{"compound": "(110)-oriented L21 TiMn2Ge surface", "system": "4.1 Å film", "method": "PBEsol", "remark": "doubtful", "density of states within about 0.2 eV of the Fermi level [states/eV per atom]": 0.713, "spin polarisation near the Fermi level [%]": -28.42, "largest spin moment on one atom [μB]": 2.023}
{"compound": "Rb2NaP (rubidium sodium phosphide)", "space_group": "#194", "system": "(10-10) facet, 18.2 Å film", "method": "vdW-DF2", "remark": "doubtful: it includes the strain energy of another functional's geometry", "surface energy [J/m2]": 0.37}
{"compound": "TiS2 (titanium sulfide)", "space_group": "#186", "system": "2D sheet, 1 layer", "method": "r2SCAN", "remark": "doubtful: it includes the strain energy of another functional's geometry", "formation energy [eV/atom]": -1.51}
{"compound": "In4GaAl2N7", "space_group": "Cm", "system": "Sn substituting for In (site 1 of 4), 1 in 8", "method": "r2SCAN+rVV10", "remark": "doubtful: it includes the strain energy of another functional's geometry", "substitution energy [eV]": 0.94}
{"compound": "CaLa2SbN", "space_group": "#123", "system": "neutral N-site vacancy (V_N), 40-atom cell, from the pure elements", "method": "HSE06", "remark": "doubtful: it includes the strain energy of another functional's geometry", "formation energy [eV]": 3.46}
{"compound": "Pd2Ge (palladium germanide)", "space_group": "#157", "system": "Li substitutional on Pd (Li_Pd) (11-fold site), 1 in 18", "method": "HISS", "density of states within about 0.4 eV of the Fermi level [states/eV per atom]": 0.149}
{"compound": "intermetallic Fe4PtNi3", "space_group": "#123", "system": "neutral Ni-on-Fe antisite (Ni_Fe), 32-atom cell, from the pure elements", "method": "PET-OMat-S (machine-learned potential)", "formation energy [eV]": 0.03}
{"compound": "Nb4ZnAlC2 (niobium zinc aluminum carbide)", "space_group": "#187", "system": "Zr substitutional on Nb (Zr_Nb) (site 1 of 2), 1 in 16", "method": "r2SCAN", "lattice constant a [Å]": 3.138, "lattice constant c [Å]": 13.81, "mean distance from the doped site to its 3 nearest neighbours [Å]": 2.270, "change in volume per atom [%]": 0.914}